{"formula": "monoclinic AsTe₅Zr₄", "sg": "#12", "case": "spin-orbit: if heavy", "xc": "Ziman's formula (on r2SCAN's electron-phonon coupling, with PBEsol's spin-orbit correction)", "relative increase in electron-phonon resistivity with temperature at 300 K in r²SCAN (spin-orbit correction included, if any) [% per K]": 0.348}
{"formula": "tetragonal Ag₆MgSn", "sg": "#123", "xc": "Ziman's formula (on r2SCAN's electron-phonon coupling, with PBEsol's spin-orbit correction)", "relative increase in electron-phonon resistivity with temperature at 300 K in r²SCAN (spin-orbit correction included, if any) [% per K]": 0.344}
{"formula": "tetragonal In₂Pd₈Po", "sg": "#123", "xc": "Ziman's formula (on r2SCAN's electron-phonon coupling, with PBEsol's spin-orbit correction)", "relative increase in electron-phonon resistivity with temperature at 300 K in r²SCAN (spin-orbit correction included, if any) [% per K]": 0.347}
{"formula": "orthorhombic BaPtZn₂", "sg": "#63", "xc": "Ziman's formula (on r2SCAN's electron-phonon coupling, with PBEsol's spin-orbit correction)", "relative increase in electron-phonon resistivity with temperature at 300 K in r²SCAN (spin-orbit correction included, if any) [% per K]": 0.344}